DFT results

r²SCAN run on HfₓZr₁₋ₓC (x = 0.733) (Fm3̄m, No. 225), random-alloy phase finished: average first-neighbour Hf–C interatomic distance = 2.33 Å, average first-neighbour Zr–C interatomic distance = 2.34 Å
r²SCAN run on ZnGe(As₁₋ₓPₓ)₂ (x = 0.625) (I4̄2d, No. 122), random-alloy phase finished: average first-neighbour Zn–As interatomic distance = 2.44 Å, average first-neighbour Zn–P interatomic distance = 2.37 Å, average first-neighbour Ge–As interatomic distance = 2.42 Å, average first-neighbour Ge–P interatomic distance = 2.35 Å
r²SCAN run on Sr0.5La0.5Al4 (I4/mmm), random alloy finished: average first-neighbour Sr–Al interatomic distance = 3.47 Å, average first-neighbour La–Al interatomic distance = 3.46 Å
r2SCAN+rVV10 run on Mg0.25Mn0.75Se (P63mc), random alloy finished: average first-neighbour Mg–Se interatomic distance = 2.56 Å, average first-neighbour Mn–Se interatomic distance = 2.53 Å
r²SCAN run on Co₁₋ₓCuₓ (x = 0.254) (Fm3̄m, No. 225), random-alloy phase finished: mean separation between nearest-neighbor cobalt atoms = 2.48 Å, average first-neighbour Co–Cu interatomic distance = 2.51 Å, mean separation between nearest-neighbor copper atoms = 2.49 Å
r2SCAN+rVV10 run on Cu₂CdGeTe₁.₅Se₂.₅ (I4̄2m, No. 121), random-alloy phase finished: average first-neighbour Cu–Te interatomic distance = 2.55 Å, average first-neighbour Cu–Se interatomic distance = 2.41 Å, average first-neighbour Cd–Te interatomic distance = 2.80 Å, average first-neighbour Cd–Se interatomic distance = 2.67 Å, average first-neighbour Ge–Te interatomic distance = 2.60 Å, average first-neighbour Ge–Se interatomic distance = 2.42 Å
r²SCAN run on Zr₂Si₀.₂₅Ni₀.₇₅ (I4/mcm, No. 140), random-alloy phase finished: average first-neighbour Zr–Si interatomic distance = 2.80 Å, average first-neighbour Zr–Ni interatomic distance = 2.77 Å, mean separation between nearest-neighbor silicon atoms = 2.77 Å, average first-neighbour Si–Ni interatomic distance = 2.62 Å, mean separation between nearest-neighbor nickel atoms = 2.58 Å
r2SCAN+rVV10 run on GaSb₁₋ₓPₓ (x = 0.244) (F4̄3m, No. 216), random-alloy phase finished: average first-neighbour Ga–Sb interatomic distance = 2.63 Å, average first-neighbour Ga–P interatomic distance = 2.41 Å
r²SCAN run on Lu2Ru1.75Ti0.25O7 (Fd-3m), random alloy finished: average first-neighbour Ru–O interatomic distance = 1.99 Å, average first-neighbour Ti–O interatomic distance = 1.96 Å
r²SCAN run on InₓB₁₋ₓN (x = 0.967) (P6₃mc, No. 186), random-alloy phase finished: average first-neighbour In–N interatomic distance = 2.16 Å, average first-neighbour B–N interatomic distance = 1.67 Å
r²SCAN run on CoNiMnGa (Fm3̄m, No. 225), random-alloy phase finished: average first-neighbour Co–Mn interatomic distance = 2.47 Å, average first-neighbour Co–Ga interatomic distance = 2.47 Å, average first-neighbour Ni–Mn interatomic distance = 2.49 Å, average first-neighbour Ni–Ga interatomic distance = 2.49 Å
r2SCAN+U run on FeₓAl₁₋ₓF₃ (x = 0.5) (R3̄c, No. 167), random-alloy phase finished: average first-neighbour Fe–F interatomic distance = 1.93 Å, average first-neighbour Al–F interatomic distance = 1.81 Å